Relaxed structures from a DFT study of the reaction MoBr4* + H* → MoBr3* + HBr* on Si-terminated tetragonal MoSi2(112) precovered with 7.3 H per nm²

They can include metastable forms and reference structures, such as a clean host or a free molecule. Learned potentials proposed many of the starting structures, and made any amorphous part.

A slab (H9Mo24Si60), relaxed in rev-vdW-DF2 with the first 48 atoms held:
93
Lattice="12.8556 0 0 -3.222 9.6417 0 0 0 25" pbc="T T F"
Si 3.178 3.18 6
Si 9.606 3.18 6
Si -0.039 6.394 6
Si 6.389 6.394 6
Si 3.172 9.608 6
Si 9.6 9.608 6
Si 5.609 2.397 6.673
Si 12.036 2.397 6.673
Si 2.392 5.611 6.673
Si 8.82 5.611 6.673
Si -0.825 8.825 6.673
Si 5.603 8.825 6.673
Mo 1.581 1.583 7.321
Mo 8.009 1.583 7.321
Mo 4.793 4.797 7.321
Mo 11.22 4.797 7.321
Mo 1.576 8.011 7.321
Mo 8.004 8.011 7.321
Si 3.982 0.769 7.968
Si 10.41 0.769 7.968
Si 0.765 3.983 7.968
Si 7.193 3.983 7.968
Si 3.977 7.197 7.968
Si 10.404 7.197 7.968
Si 3.196 3.199 8.641
Si 9.624 3.199 8.641
Si -0.02 6.413 8.641
Si 6.407 6.413 8.641
Si 3.191 9.627 8.641
Si 9.619 9.627 8.641
Mo 5.597 2.385 9.289
Mo 12.024 2.385 9.289
Mo 2.38 5.599 9.289
Mo 8.808 5.599 9.289
Mo -0.836 8.813 9.289
Mo 5.591 8.813 9.289
Si 1.57 1.571 9.937
Si 7.997 1.571 9.937
Si 4.781 4.785 9.937
Si 11.209 4.785 9.937
Si 1.564 7.999 9.937
Si 7.992 7.999 9.937
Si 4 0.787 10.609
Si 10.428 0.787 10.609
Si 0.784 4.001 10.609
Si 7.212 4.001 10.609
Si 3.995 7.215 10.609
Si 10.423 7.215 10.609
Mo 9.607 3.197 11.225
Mo 3.169 3.201 11.261
Mo -0.035 6.397 11.287
Mo 6.419 6.408 11.32
Mo 3.185 9.617 11.259
Mo 9.632 9.618 11.265
Si 5.627 2.391 11.834
Si 12.005 2.405 11.889
Si 2.4 5.595 11.855
Si 8.798 5.601 11.933
Si -0.818 8.822 11.869
Si 5.616 8.825 11.897
Si 8.049 8.059 12.603
Si 8.043 1.618 12.658
Si 4.736 4.768 12.678
Si 11.237 4.777 12.661
Si 1.561 8.047 12.71
Si 1.576 1.578 12.754
Mo 10.443 0.806 13.117
Mo 4.012 0.801 13.151
Mo 0.781 4.012 13.244
Mo 7.215 4.007 13.21
Mo -2.409 7.227 13.202
Mo 4.019 7.232 13.167
Si 3.132 9.638 13.839
Si 9.544 9.611 13.85
Si 3.14 3.221 13.866
Si 6.27 6.418 13.87
Si -0.095 6.457 13.87
Si 5.48 2.541 14.283
Si 2.235 5.989 14.308
Si 9.425 2.862 14.396
Si 9.312 5.259 14.449
Si 12.007 2.424 14.505
Si -0.96 9.101 14.477
Si 5.402 9.213 14.502
H 6.653 4.964 14.678
H 7.316 7.208 14.658
H 0.324 3.861 14.936
H 9.914 7.05 14.859
H 9.101 2.608 15.854
H 9.05 5.352 15.932
H 11.996 2.309 16.007
H -0.962 9.028 15.983
H 5.412 9.086 16.007
